First-principles data

formula, space group, system, method, average DOS within approximately ±0.4 eV of the Fermi level [states/eV per atom]
tetragonal CaPd2Si2, No. 139, "germanium substituting for silicon, 1 in 10", r2SCAN, 0.486